Computed values

Task: estimate the DD-PBE0 result for interstitial H in amorphous In-Ge oxide (In:Ge = 5:1) (mean over samples, Fermi level at the conduction band minimum, against ½H2) (remark: a learned potential made the glass; the activation energy is too high, to judge by measurements on In-Ga-Zn oxides).
Answer: ΔE<sub>f</sub>(min) + ΔE<sub>m</sub>(long-range) for charge state +1 0.11 eV